Within GW (G0W0 from r2SCAN), Sc_Ga (q = 0) (site 1 of 4) in ScGa4AlN6 (P3m1) (simulation box of 36 atoms) is found to have a calculated widest band gap in the vicinity of the Fermi level of 3.861 eV and a calculated energy gap between occupied and unoccupied states of 3.861 eV.
The (10-10) surface plane of Ti2N (dititanium nitride) (P-31m) (11.8 Å thick film) was studied in BEEF-vdW (remark: doubtful: it includes the strain energy of another functional's geometry), where its surface formation energy equals 2.34 J/m².
Within MACE-MPA-0 (machine-learned potential), Mn_Ti (site 1 of 4) in HfTi4NbN6 (P3m1) (1 of 16 replaced) is found to have a ΔE_sub of 3.39 eV.
In substituting for Pb in pyrite-type PbO2 (Pa-3) (1 in 8) was studied in r2SCAN+rVV10, where its calculated energy gap between occupied and unoccupied states equals 0.000 eV.
Ti2NbGe (P21/m) was studied in r2SCAN, where its N(E) within ~0.4 eV of E_F equals 0.774 states/eV per atom and its ΔE_mix vs. Cmcm Ti3Ge and Cmcm Nb3Ge equals 12.42 meV atom⁻¹.
WSnS4 (Pmmn) was studied in rVV10, where its calculated E_g equals 0.00 eV.
The (110) surface of NiWO4 (P2/c) (10.6 Å film) was studied in r2SCAN (remark: not the ground state), where its E_vac − E_VBM equals 7.78 eV.
Within TM, B_i (q = 0) in Hf3MnIr2 (P4/mmm) (24-atom cell, chemical potentials of the pure elements) (remark: doubtful: it includes the strain energy of another functional's geometry) is found to have a formation energy of 0.43 eV.
Te_Se (site 2 of 3) in a sheet of PtSSe (1 of 9 replaced) was studied in MS0 (remark: doubtful: it includes the strain energy of another functional's geometry), where its ΔE_sub equals 0.16 eV.
Within HSE06, Pb substituting for Si in α-quartz SiO2 (P3221) (1 in 9) is found to have a calculated widest band gap in the vicinity of the Fermi level of 4.455 eV and a calculated energy gap between occupied and unoccupied states of 4.455 eV. Experimentally, undoped SiO2 (hexagonal, P3121) has a band gap of 8.9 eV (direct).
Within r2SCAN, BaZn2Ga5 (Immm) is found to have a ρ of 6.332 g/cm³, an avg. NN distance r_NN of 2.636 angstrom, a unit cell dimension a of 4.493 angstrom, a b-axis length of 7.090 angstrom, a length of lattice vector c of 10.15 angstrom and an average distance from Ga to its 2 nearest neighbors of 2.554 angstrom.
Within rVV10, Cu substituting for Sn in BaCrSn2F8 (P-1) (1 in 6) is found to have a cell spin magnetic moment of 11 μ_B and a largest atomic spin magnetic moment of 3.058 μ_B.
the Ti2Ag (100) surface (I4/mmm) (7.3 Å thick film) was studied in r2SCAN, where its workfunction equals 3.46 eV.
Al_Si in V3Mo3Si2 (R32) (1 of 8 replaced) was studied in HSE06, where its ΔE_sub equals 1.07 eV.
Within PBEsol, V_Ba (q = 0) (12-fold site) in Ba2Sr2Cu (P4/mmm) (30-atom cell, chemical potentials of the pure elements) is found to have a formation energy of 0.82 eV.
The (11-20) surface of 2H-BaNiO3 (P63/mmc) (5.6 Å film) was studied in optB88-vdW, where its calculated E_g equals 0.99 eV.
HfTiSn (P-62m) was studied in HSE06, where its N(E) within ~0.4 eV of E_F equals 0.456 states/eV per atom.
Within r2SCAN+D3(BJ), a sheet of In5GaSe3S3 (Cm) (2 layers) is found to have an average electron effective mass of 0.21 m_0.
Within optB86b-vdW, V_As (q = 0) in Sc3AsTe3 (P21/m) (28-atom cell, chemical potentials of the pure elements) (remark: doubtful: it includes the strain energy of another functional's geometry) is found to have a formation energy of 3.73 eV.
the YPdAuIn (110) surface (F-43m) (7.2 Å thick film) was studied in HSE06, where its workfunction equals 3.76 eV.
Within r2SCAN, a neutral As-on-Au antisite in LaAuAs (P3m1) (27-atom cell, from the pure elements) (remark: doubtful: a reported test of magnetic order or of stability may not show what is said of it) is found to have a formation energy of 0.23 eV.
Within PBEsol, Rh_Al (q = 0) in Rh3Al (P4/mbm) (simulation box of 32 atoms) is found to have a N(E) within ~0.4 eV of E_F of 0.893 states/eV per atom.
YAu2Al4Si (P4/nmm) was studied in v2-sregTM, where its N(E) within ~0.4 eV of E_F equals 0.228 states/eV per atom.
Within PBEsol, the (010) surface of Na2TiNi2S4 (C2/m) (3.5 Å film) is found to have an E_vac − E_VBM of 4.62 eV.
the Sc5ZrSb6 (010) surface (C2/m) (18.4 Å thick film) was studied in LDA, where its calculated E_g equals 0.00 eV.
Within rev-vdW-DF2, Cu2BiF8 (C2/m) is found to have a V/N of 13.6 Å³ per atom.
Within PBEsol, the MgSn2 (110) surface (C2/m) (12.3 Å thick film) is found to have a surface formation energy of 0.57 J/m².
Within r2SCAN-L, MoAu4 (I4/m) is found to have a N(E) within ~0.4 eV of E_F of 0.988 states/eV per atom.
CsVCl6 (F-43m) was studied in SevenNet-l3i5 (machine-learned potential) (remark: without LO-TO splitting), where its maximum zone-center phonon frequency (no LO-TO splitting) equals 342 1/cm.
RhPd2Cu5 (I4/mmm) was studied in HSE06, where its N(E) within ~0.4 eV of E_F equals 0.450 states/eV per atom.
the In6PSb5 (100) surface (C2) (20.4 Å thick film) was studied in SevenNet-0+D3(BJ) (machine-learned potential), where its surface formation energy equals 0.49 J/m².
Within PBEsol, CuHg2AlS4 (I-4) is found to have a B_0 of 73 GPa.